Computed values

NaHClBr (space group Cm), -0.75% biaxial strain in the (100) plane
functional: HISS+SOC
calculated band gap: 6.20 eV

In3P2Sb (space group I-4m2), P = 1 GPa
functional: TASK
calculated band gap: 0.95 eV